Calculated properties

Q: What does PBE0 give for NaTaF6 (space group Fm-3m)?
A: The calculated band-gap energy is 9.5 eV.